CoV8 (R-3, rhombohedral), (11-20) surface plane; r2SCAN; surface energy γ: 2.8 J/m^2
B2FeMo2 (P4/mbm, tetragonal); r2SCAN; maximum on-site magnetic moment: 2.55 μ_B; μ0M: 0.00 T; absolute DOS spin polarization at EF: 0.00 %; energy change from FM to the most stable non-FM ordering: -89 meV per magnetic atom
Ti4CrGe3 (P-31m), double counting: fixed, bands: r2scan, kelvin: 600; r2SCAN+DMFT at 600 K with a fixed double counting, paramagnetic; DMFT spectral gap in the paramagnetic state: 0.0 eV; DMFT mass enhancement: 1.24; γ_DMFT per f.u.: 13.7 mJ/(mol K²); DMFT persistent local moment: 0.23 μ_B; DMFT instantaneous local magnetic moment: 1.877 μ_B
Co6GeY12 (Im-3, cubic); PBEsol+DMFT at 600 K with a fixed double counting, paramagnetic; DMFT spectral gap in the paramagnetic state: 0.0 eV; maximum DMFT instantaneous local moment √⟨m_z²⟩: 1.42 μ_B; largest long-lived local moment of the paramagnet along a single axis from dynamical mean-field theory: 0.13 μ_B
CoGe3Sc (Cmmm, orthorhombic), (111) surface plane, no spin; r2SCAN; surface energy γ: 1.2 J/m^2
Sr3ZnAs2O9 (P-3m1); the RPA on formation and cohesion (on r2SCAN's orbitals); RPA atomization energy per atom: 4.53 eV/atom
Ag3PS4 (Pmn21), (120) surface; r2SCAN; surface energy γ: 0.2 J/m^2
wurtzite GaP (P63mc, hexagonal); derived from the RPA on a second structure type (on r2SCAN's orbitals); abs(ΔE_RPA) relative to the B1 phase: 484 meV/atom
Hf2InC MAX phase (P63/mmc); r2SCAN; average volume per atom: 18 Å³/atom
C15 Ir2Sc; r2SCAN; G: 107 GPa; Young's modulus: 279 GPa
Ba6Y2In4O15 (P2/c); r2SCAN; average volume per atom: 17 Å³/atom
HgMoO4 (I41/a, tetragonal), (123) surface plane; r2SCAN; surface energy γ: 0.4 J/m^2
ErFe2Co3 (P6/mmm); r2SCAN; average volume per atom: 14 Å³/atom
AsPbPd5 (P4/mmm, tetragonal); r2SCAN; E_f: -0.4 eV/atom
ilmenite-type MnO3Zn; r2SCAN (remark: with a gain too small to trust); magnitude of the spin-spiral wave vector q: 183 ° per nm; spin-spiral wavelength λ: 20 Å; angular deviation δθ from collinearity for the nearest twisted spin pair in the magnetic spiral: 62 °
Co4Ge6Mn3 (Cmm2, orthorhombic); r2SCAN+DMFT at 600 K with a fixed double counting; proportion of states on the magnetic ions at the poorer edge of the DMFT band gap, defined as 0 if the gap is absent or set by a broad band: 0.00 %; average long-lived magnetic moment of the Mn atoms from DMFT: 2.48 μ_B